DFT results

[HSE06+rVV10 on r²SCAN+rVV10 geometries] lone cadmium atom on a free-standing one-layer 1T-HfS2 membrane with two S vacancies, one in each face and as near each other as possible (remark: the same calculation in r2SCAN+rVV10 missed its lab check): E_ads at the most favorable site, referenced to the isolated atom, positive for binding = 1.18 eV, transition-state energy relative to the isolated atom, for passage through the sheet = 0.86 eV, energy of the most strongly bound site measured from the adatom state on the pristine sheet = -0.96 eV, transition-state energy for passing through the sheet, relative to an adatom on the pristine sheet = 1.08 eV
[TASK on r²SCAN geometries] 3C-SiC (F-43m) with Se on 1.56% of the C sites (7.6×10²⁰ cm⁻³), periodic array of neutral dopants, at the undoped r2SCAN lattice, no spin-orbit coupling (remark: not checked against measurements): conduction band edge shift ΔE_c on doping (lowest split level) = -0.473 eV, unfolded spectral weight of the lowest component of the split conduction band minimum = 32 %, doping-induced energy shift of the second level from the bottom of the split CB edge manifold = -0.002 eV, spectral weight of the first excited sublevel of the split conduction band minimum (CBM) = 66 %